First-principles data

revPBE predicts that the orthorhombic HfZrTiN3(010) surface (space group Imm2) (6.7 Å thick film) (remark: doubtful: it includes the strain energy of another functional's geometry) has a surface energy of 1.19 J/m2.
DFT-PBEsol predicts that Ga2SbAs (space group Pmm2) (under -0.8% of biaxial strain in the (100) plane ({110} on the underlying cubic axes)) has a lattice constant a of 4.144 Å, a lattice constant b of 4.200 Å and a lattice constant c of 5.854 Å.
rev-vdW-DF2 predicts that the orthorhombic PtSi(001) surface (8.9 Å thick film) (remark: doubtful) has a density of states within about 0.2 eV of the Fermi level of 0.426 states/eV per atom.
AM05 predicts that the ω-Zr(0001) surface (14.5 Å thick film) (remark: doubtful: it includes the strain energy of another functional's geometry) has a surface energy of 2.33 J/m2. In the lab, Zr (α (hcp), P63/mmc) shows a mean surface energy of 1.9 J/m².